First-principles data

| Compound | Symmetry | Case | Method | Remark | Result |
|---|---|---|---|---|---|
| dissociation of an isolated SnCl3(NCO) molecule into SnCl2(NCO) and Cl⁻ upon capture of a free electron | - | - | CCSD(T)//ωB97X-D3(BJ) | not checked against measurements | thermochemical threshold at 0 K 0.11 eV |
| Ge4SeS3 | P-1, #2 | boron interstitial (B_i), an ordered alloy | r²SCAN+rVV10 with HSE06 band edges | a lower state may be missing; a charge may not be stable | E(+3/+2) - E_VBM 0.34 eV; E_CBM - E(+3/+2) 1.27 eV; E(+2/+1) - E_VBM 0.36 eV; E_CBM - E(+2/+1) 1.25 eV |